Simulation summary

According to PBEsol, an Ir monomer on Cu(111) (remark: the same calculation in r2SCAN+rVV10 missed its lab check on metal adatoms) has an adsorption energy from the free atom (negative if bound) of -4.897 eV.